Computed values

amorphous InGaZnO4, O atom (bonded to 2 In and 2 Ga; 2.80 Å from the defect) at an O vacancy (charge 0; the missing O was bonded to 3 In and 1 Ga; nearest metals In at 1.9 Å, In at 2.0 Å, In at 2.5 Å, Ga at 2.5 Å and Ga at 2.9 Å) | r2SCAN (remark: not checked against measurements; a learned potential made the glass; with the core hole its sign may differ) | O 1s binding energy shift in the initial-state approximation, relative to the O mean in the pristine film: -0.01 eV | initial-state O 1s core-level binding energy shift relative to the same atom in the defect-free structure: -0.13 eV